DFT results

LAK on r²SCAN geometries predicts that an O atom (bonded to 1 In, 1 Ga and 1 Zn at 1.81 to 2.07 Å) in low-density amorphous InGaZnO₄ (5.24 g/cm³) (defect-free, melt-quenched sample 1) (remark: such values missed their lab check; a learned potential made the glass) has a NQCC C_Q for ¹⁷O of 4.37 MHz.